formula	space group	case	theory	remark	result	observed
(21-31) Cr1 O6 Y3 surface	R-3	-	r²SCAN	may be polar	surface energy γ 1.41 J/m^2	-
Cd1 Sb4 Sm2	P-4m2	-	r²SCAN	-	ρ_calc 7.38 g/cc; energy relative to competing phases 22 meV atom⁻¹; DOS at the Fermi level 0.30 per eV per atom	-
chalcopyrite-type ZnSnSb2	-	-	r²SCAN	-	calculated direct band gap 0.16 eV	band gap 0.4 eV (chalcopyrite, 298 K)
SrNb2O4	Pbcm	-	r²SCAN, quasi-harmonic to first order	-	average linear CTE at 300 K (r2SCAN) 6.2 ppm/°C; average linear thermal expansion coefficient from 300 to 1000 K calculated with r2SCAN 7.3 ppm/°C; mode-averaged Grüneisen parameter at 300 K calculated with the r²SCAN functional 1.22; r2SCAN thermal pressure coefficient at 300 K 2.87 MPa/K	-
Cr1 F1 O1	Pmn2_1	-	r²SCAN+U	-	shear modulus of elasticity 75 GPa; Young modulus 197 GPa	-
SrMo5O8	P21/c	-	HSE	-	calculated direct band gap 0.72 eV; calculated Eg^SOC 0.71 eV; ρ_calc 7.16 g/cc	-
F6 Mg2 Mn1	P-31m	-	HSE	-	calculated Eg 6.15 eV	-
Ba5 O15 Ta4	P-3m1	-	G0W0 from r²SCAN, with spin-orbit coupling where it matters, averaged at 300 K, over all directions	-	G₀W₀ mean hole effective mass mh* 3.82 m_e	-
Y2GeO5	C2/c	-	r²SCAN	-	magnetic moment per atom 0.00 Bohr magnetons per atom	-
B1 N3 Ti6	P2_1/m	-	r²SCAN	-	magnetic moment per atom 0.00 Bohr magnetons per atom	-
In1 S1 Sc2	R-3m	-	phonons alone in r²SCAN, at 300 K	-	r2SCAN electron mean free path at 300 K, including any spin-orbit correction 6.4 nm; phonon contribution to the electrical resistivity at 300 K 28.35 μΩ·cm	-
Te5 V1	Cmcm	-	r²SCAN+rVV10	-	average 400–700 nm optical absorption per particle volume for a small spherical nanoparticle in water 14.5 μm² per μm³	-
Mn2Ir	Cmmm	-	r²SCAN	-	K0 166 GPa	-
Ac3 Cu2 Pt7	R-3m	-	r²SCAN	-	calculated Eg 0.00 eV	-
Co3 Pd4	C2/m	-	r²SCAN, with independent particles	-	thin-film extinction coefficient (k) at λ = 365 nm 3.05; n_film(365 nm) 1.73	-
Al8 Mn4 Sc1	I4/mmm	-	r²SCAN+DMFT at 600 K with a fixed double counting, paramagnetic, with an assumed rate for phonons	with mostly assumed scattering	DMFT resistivity at 600 K 79 μΩ·cm	-
Hf2SnC MAX phase	P6_3/mmc	-	the Boltzmann equation for a metal (on r²SCAN's electron-phonon coupling, with PBEsol's spin-orbit correction)	-	r2SCAN electron mean free path at 300 K, including any spin-orbit correction 8.9 nm; phonon contribution to the electrical resistivity at 300 K 17.07 μΩ·cm; r2SCAN square-wire resistivity ρ (w = 8 nm, T = 300 K, any SOC correction included) 25.0 μΩ·cm; τ_Drude (300 K, r2SCAN, SOC-corrected where applicable) 11.2 fs; ρ_max/ρ_min over directions (r2SCAN, SOC-corrected where applicable) 2.53; r2SCAN electron-phonon resistivity at 300 K in the lowest-resistivity direction, including any SOC correction 13.63 μΩ·cm	-
Ru1 Tm2	I4/mcm	-	r²SCAN	4f moments left out	magnetic moment per atom 0.00 Bohr magnetons per atom	-
ilmenite-type CaSnO3	-	-	Boltzmann equation in r²SCAN	-	relative coherence contribution to the lattice thermal conductivity at 300 K (BTE, r2SCAN) 2.30 %; ratio of the largest to the smallest principal lattice thermal conductivity at 300 K calculated with r2SCAN 1.45; r2SCAN phonon thermal conductivity κph in the direction of poorest heat conduction at 300 K 9.51 W m-1 K-1; mean relative phonon linewidth at 300 K (r2SCAN) 1.5 %; average lattice thermal conductivity at 300 K from the Boltzmann transport equation with r2SCAN 12.39 W m-1 K-1	CaSnO3 (Pnma): thermal conductivity 0.0302 W/(cm K) (317.9 K, specimen density 5.08 g/cm3, 0.57% water absorption, second run)
Ag2MgSiTe4	I-4	-	r²SCANh	-	V/N 31.2 A^3/atom	-
Cd3 S4 Zn1	I-42m	-	r²SCAN+rVV10	-	κL along a at 300 K (BTE, r2SCAN) 8.29 W m-1 K-1; r2SCAN lattice thermal conductivity κL in the b direction at 300 K from the phonon Boltzmann equation 8.29 W m-1 K-1; κph ∥ c (300 K, BTE, r2SCAN) 7.72 W m-1 K-1; MFP below which phonons contribute 50% of κ_lat at 300 K (r²SCAN, BTE) 133.3 nm; lattice contribution to the thermal conductivity at 300 K (directional average, single isotope per element, r2SCAN + BTE) 8.38 W m-1 K-1; τ_4ph⁻¹/τ_tot⁻¹ for heat-carrying modes (r2SCAN-BTE, T = 300 K) 27.9 %	-
Ho2Fe2Si2C	C2/m	-	r²SCAN+DMFT at 600 K with a fixed double counting	4f levels left out	DMFT luminous transmittance of a 10 nm thick metallic film 30 %; calculated paramagnetic-state gap in the dynamical mean-field theory calculation of optical properties 0.0 eV; ratio of DMFT to DFT optical spectral weight up to 0.5 eV 100 %; DMFT-calculated linear absorption coefficient for 5000 nm light 16.8 per μm; DMFT reflectance at 5000 nm 76 %; flat-surface solar absorptivity calculated by DMFT 48.9 %	-
In2 O1 Sc4	I4/mmm	-	Boltzmann equation in r²SCAN	-	relative coherence contribution to the lattice thermal conductivity at 300 K (BTE, r2SCAN) 2.08 %; mean phonon Γ/ω at 300 K (r2SCAN BTE) 1.67 %	-
Sc2Si	Pnma	(112) surface	r²SCAN+rVV10	-	surface energy γ 1.75 J/m^2	-